Crystal  Space group  System  Functional  Result
ZrMnCu2Se4  Amm2  on the lattice of Cu2MnZrS4  GGA-PBEsol  mean nearest-neighbor separation 2.299 Å; mean bond length between the Se site and its 4 nearest neighbours 2.333 Å
AuAsO4  C2/c  on the lattice of AuPO4  r²SCAN  mean nearest-neighbor separation 1.752 Å; mean bond length between the As site and its 4 nearest neighbours 1.707 Å
Al3Ga4P3Sb4  R3m  +6.75% shear strain between [0001] and [1-100]  r²SCAN  mean nearest-neighbor separation 2.463 Å; smallest first-neighbour distance of aluminum 2.366 Å; distance from Al to its farthest first-shell neighbor 2.674 Å
γ-TiCu  P4/nmm  +3% shear strain between [100] and [001]  r²SCAN  mean nearest-neighbor separation 2.551 Å; smallest first-neighbour distance of copper 2.508 Å; distance from Cu to its farthest first-shell neighbor 2.716 Å